DFT results

1. adsorbate-free NiAl(110), ordered monolayer of the carboxylic acid C5H10O2 (R-COOH → RCOO* + ½ H2, R = butyl), molecules packed at 3.46 per nm², 2 to a cell: BEEF-vdW on rev-vdW-DF2 geometries (remark: not checked against measurements) monolayer formation energy per molecule from the uncoated substrate and the vapor (negative values favorable) -1.52 eV, bare-substrate work function 4.89 eV
2. H-passivated Si(110) surface with one H per top-layer Si, ordered monolayer of the alkene C14H28 (Si-H* + R-CH=CH2 → Si-CH2CH2R*, R = dodecyl), molecules packed at 3.19 per nm², 2 to a cell: optB88-vdW on rev-vdW-DF2 geometries (remark: not checked against measurements) monolayer formation energy per molecule from the uncoated substrate and the vapor (negative values favorable) -2.65 eV
3. uncovered (110) surface of TiO₂ with the rutile structure, ordered monolayer of the thiol C10H5F17S (R-SH → RS* + H*, R = 1H,1H,2H,2H-perfluorodecyl, H* on a surface anion), molecules packed at 3.49 per nm², 2 to a cell: r²SCAN+rVV10 on rev-vdW-DF2 geometries (remark: not checked against measurements; sensitive to the slab's thickness; protons moved, so the layer isn't quite the equation's product) monolayer formation energy per molecule from the uncoated substrate and the vapor (negative values favorable) -1.76 eV
4. adsorbate-free Au(111) surface, ordered monolayer of the alkyne C6H10 (R-C≡CH → RCC* + ½ H2, R = butyl), molecules packed at 3.92 per nm², 2 to a cell: optB88-vdW on rev-vdW-DF2 geometries (remark: not checked against measurements; without the herringbone reconstruction) monolayer formation energy per molecule from the uncoated substrate and the vapor (negative values favorable) -0.16 eV
5. bare tetragonal SrTiO3(001), SrO-ended, ordered monolayer of the alcohol C8H18O (R-OH → RO* + H*, R = octyl, H* on a surface anion), 3.3 molecules per nm², 1 per cell: r²SCAN+rVV10 on rev-vdW-DF2 geometries (remark: not checked against measurements) monolayer formation energy per molecule from the uncoated substrate and the vapor (negative values favorable) -1.98 eV
6. bare Ag(111), ordered monolayer of the phosphonic acid C10H6F17O3P (R-PO(OH)2 → RPO3* + H2, R = 1H,1H,2H,2H-perfluorodecyl), 2.32 molecules per nm², 1 per cell: optB88-vdW on rev-vdW-DF2 geometries (remark: not checked against measurements) monolayer formation energy per molecule from the uncoated substrate and the vapor (negative values favorable) -1.04 eV
7. adsorbate-free Al(111) surface, ordered monolayer of the sulfonic acid C8H18O3S (R-SO3H → RSO3* + ½ H2, R = octyl), molecules packed at 4.15 per nm², 2 to a cell: BEEF-vdW on rev-vdW-DF2 geometries (remark: not checked against measurements; a thicker slab binds a little more weakly) monolayer formation energy per molecule from the uncoated substrate and the vapor (negative values favorable) -2.51 eV
8. bare Ir(111), ordered monolayer of the carboxylic acid C13H23F3O2 (R-COOH → RCOO* + ½ H2, R = 12,12,12-trifluorododecyl), 4.49 molecules per nm², 2 per cell: rev-vdW-DF2 (remark: not checked against measurements; a thicker slab probably binds a little more strongly) monolayer formation energy per molecule from the uncoated substrate and the vapor (negative values favorable) -1.76 eV, reaction energy per unit area relative to the uncoated surface and gas-phase molecules (negative = favorable) -7.9 eV/nm²